Computed values

Compound & Symmetry & Method & Result \\
\hline
K3I2Br & P-3m1, no. 164 & r2SCAN+rVV10 shifted to the HSE06 gap & onset of direct absorption at 1 per μm 4.99 eV; theoretical onset above band gap 0.05 eV; onset of direct absorption at 10 per μm 6.11 eV; direct absorption at 589 nm 0.00 per μm; efficiency of an ideal solar cell 0.5 μm thick by direct absorption 0.0 % \\
Ce6Mg23Sb & Fm-3m, no. 225 & r2SCAN meta-GGA & interband ε2 (0.5 eV) 93; interband ε2 (0.75 eV) 73; interband ε2 (1 eV) 47; interband ε2 (1.25 eV) 35; interband ε2 (1.5 eV) 24; interband ε2 (2 eV) 18 \\
RbLiBr2 & Cmcm, no. 63 & r2SCAN+rVV10 & hole mass (along c) 0.47 m_e \\
TmZn12 & I4/mmm, no. 139 & r2SCAN meta-GGA & colour CIELAB (L*) 85; colour CIELAB (a*) -2; colour CIELAB (b*) -5; colour CIELAB (C*) 5 \\